Simulation summary

Task: estimate the r2SCAN+D4 result for ordered Cd0.4Zn0.6S0.8Se0.2 (space group I-4m2, no. 119).
Answer: formation energy per atom -0.92 eV/atom